With r²SCAN+rVV10, we obtain for the (100) Ge$_{13}$O$_{28}$Pb surface [Cmmm] an IE (semilocal DFT) of 8.09 eV and an electron affinity (semilocal DFT) of 6.26 eV. With r²SCAN+rVV10, we obtain for the (100) surface of defect chalcopyrite CdGa2Se4 [I-4] an IE (semilocal DFT) of 6.71 eV and an electron affinity (semilocal DFT) of 4.68 eV. Calculations on the (0001) GaInO$_6$Te surface [P312] (atoms: as cut) with r²SCAN+rVV10 yield an IE (semilocal DFT) of 6.44 eV and an electron affinity (semilocal DFT) of 4.18 eV. Calculations on the (100) BiO$_2$ surface [C2/c] with r²SCAN+rVV10 yield an IE (semilocal DFT) of 5.68 eV and an electron affinity (semilocal DFT) of 4.05 eV. With r²SCAN+rVV10, we obtain for the (010) N$_4$TiZn$_2$Zr surface [Pm] an IE (semilocal DFT) of 4.29 eV and an electron affinity (semilocal DFT) of 2.54 eV. Calculations on the (100) AsRhZr surface [F$\bar{4}$3m] with r²SCAN+rVV10 yield an IE (semilocal DFT) of 4.37 eV and an electron affinity (semilocal DFT) of 2.89 eV. Experiment gives CdSiAs2 (chalcopyrite, I-42d) an electron affinity of 3.85 eV. Calculations on the (110) surface of chalcopyrite CdSiAs2 [I-42d] with r²SCAN+rVV10 yield an IE (semilocal DFT) of 5.14 eV and an electron affinity (semilocal DFT) of 3.81 eV. With r²SCAN+rVV10, we obtain for the (010) surface of PbYCuS3 [Pnma] (against: CdTe) an IE (semilocal DFT) of 4.78 eV and an electron affinity (semilocal DFT) of 2.94 eV. With r2SCAN, we obtain for the (110) surface of MgHgGeS4 [I-4] an IE (semilocal DFT) of 7.75 eV and an electron affinity (semilocal DFT) of 5.71 eV. With r²SCAN+rVV10, we obtain for the (001) surface of CdAlCl4 [P-1] an IE (semilocal DFT) of 6.53 eV and an electron affinity (semilocal DFT) of 3.22 eV. With r²SCAN+rVV10, we obtain for the (100) BrMoSe surface [F$\bar{4}$3m] an IE (semilocal DFT) of 5.16 eV and an electron affinity (semilocal DFT) of 4.06 eV. Calculations on the (001) ClIO$_2$Sc$_2$ surface [Pmmn] with r²SCAN+rVV10 yield an IE (semilocal DFT) of 6.28 eV and an electron affinity (semilocal DFT) of 3.99 eV.